Formula	Space group	Case	Theory	Remark	a<sub>iso</sub>(²⁷Al) [MHz]	Axial part b of the aluminum-27 hyperfine interaction (A∥ = A<sub>iso</sub> + 2b) [MHz]
wurtzite aluminum nitride	P6<sub>3</sub>mc	Al on the N site (Al<sub>N</sub>), charge +1, spin 3/2, about C3v symmetry, nucleus: Al with 4 N at 1.87 to 1.90 Å, 4.91 Å from the atom with the most spin, mean of 6 alike	DD-PBE0 on HSE06 geometries	the isotropic part lacks core polarization	4.07	0.55
alpha-alumina	R-3c	Ga on the Al site (Ga<sub>Al</sub>), charge +1, spin 1/2, about C1 symmetry, nucleus: Al with 6 O at 1.83 to 2.03 Å, 2.03 Å from the atom with the most spin	HSE06	the isotropic part lacks core polarization	-7.91	0.72